First-principles data

CuPt-ordered Ga$_{0.5}$Al$_{0.5}$As, (11$\bar{2}$0) slab, film thickness 4.1 Å
functional: GGA-PBE
surface energy γ: 0.51 J m-2

orthorhombic WNb (space group Cmmm), (100) slab, film thickness 6.4 Å
functional: PET-MAD-S 1.6 (machine-learned potential)
surface energy γ: 3.37 J m-2

KCl, (001) slab, film thickness 12.5 Å
functional: r²SCAN
remark: doubtful: it includes the strain energy of another functional's geometry
surface energy γ: 0.15 J m-2
measured: surface energy 0.11 J/m² (single crystal, (001) face, 298 K, in air, cleavage)

A-type Lu$_{2}$O$_{3}$, (0001) slab, film thickness 5.7 Å
functional: SevenNet-l3i5 (machine-learned potential)
surface energy γ: 0.76 J m-2

GaAl3O6 (space group R-3), (11-20) surface, 4.9 Å film
functional: GGA-PBEsol
surface energy γ: 1.54 J m-2

monoclinic ordered Sn$_{0.5}$Ge$_{0.5}$Te (space group Cm), (010) slab, film thickness 8.6 Å
functional: GGA-PBEsol
surface energy γ: 0.32 J m-2

ZrTa2Si6 (space group C222), (001) surface, 20.1 Å film
functional: GGA-PBE
surface energy γ: 2.32 J m-2

anhydrite (CaSO$_{4}$), (100) slab, film thickness 10.5 Å
functional: GGA-PBEsol
surface energy γ: 0.28 J m-2

Li4Cu2AgAl (space group R-3m), (11-20) surface, 8.5 Å film
functional: GGA-PBEsol
surface energy γ: 0.61 J m-2

strontianite (SrCO$_{3}$) (space group Pnma), (010) slab, film thickness 10.3 Å
functional: GGA-PBE
surface energy γ: 0.79 J m-2

rhombohedral In$_{4}$NP$_{2}$As (space group R3m), (11$\bar{2}$0) slab, film thickness 10.2 Å
functional: PET-OMat-S+D3(BJ) (machine-learned potential)
surface energy γ: 0.60 J m-2

pyrite-type CdSe$_{2}$ (space group Pa$\bar{3}$), (001) slab, film thickness 6.7 Å
functional: PET-OMat-S (machine-learned potential)
surface energy γ: 0.12 J m-2

Sc3In (space group Pm-3m), (111) surface, 7.7 Å film
functional: DFT-LDA
remark: doubtful: it includes the strain energy of another functional's geometry
surface energy γ: 1.37 J m-2

rhombohedral Ga$_{2}$In$_{3}$P$_{4}$As (space group R3m), (11$\bar{2}$0) slab, film thickness 4.1 Å
functional: SevenNet-l3i5 (machine-learned potential)
surface energy γ: 0.47 J m-2

tetragonal NiCu (space group P4/mmm), (110) slab, film thickness 7.0 Å
functional: WC
remark: doubtful: it includes the strain energy of another functional's geometry
surface energy γ: 2.23 J m-2

tetragonal ZrCo$_{2}$Si$_{2}$ (space group I4/mmm), (100) slab, film thickness 7.4 Å
functional: vdW-DF-cx
remark: doubtful: it includes the strain energy of another functional's geometry
surface energy γ: 3.09 J m-2

marcasite-type OsP$_{2}$, (010) slab, film thickness 8.8 Å
functional: WC
remark: doubtful: it includes the strain energy of another functional's geometry
surface energy γ: 2.14 J m-2

C54-TiSi$_{2}$, (010) slab, film thickness 8.3 Å
functional: AM05
remark: doubtful: it includes the strain energy of another functional's geometry
surface energy γ: 2.24 J m-2

Sc4InN5 (space group C2/m), (100) surface, 9.2 Å film
functional: GGA-PBE
remark: doubtful: it includes the strain energy of another functional's geometry
surface energy γ: 3.12 J m-2

theta-Al$_{2}$O$_{3}$, (100) slab, film thickness 22.9 Å
functional: GGA-PBE
remark: doubtful: it includes the strain energy of another functional's geometry
surface energy γ: 0.65 J m-2
measured: Al2O3 (phase not stated): mean surface energy 0.905 J/m² (face)

3R-InCuO$_{2}$, (11$\bar{2}$0) slab, film thickness 8.4 Å
functional: SevenNet-0 (machine-learned potential)
surface energy γ: 0.74 J m-2

tetragonal Ni$_{2}$ScSi$_{2}$ (space group I4/mmm), (100) slab, film thickness 5.7 Å
functional: PET-OMat-S (machine-learned potential)
surface energy γ: 1.80 J m-2

tetragonal NiFe$_{4}$ (space group I4/m), (110) slab, film thickness 8.8 Å
functional: PET-OMat-S (machine-learned potential)
surface energy γ: 2.55 J m-2

chalcopyrite AlAgSe$_{2}$, (110) slab, film thickness 4.3 Å
functional: PET-MAD-S 1.6 (machine-learned potential)
surface energy γ: 0.37 J m-2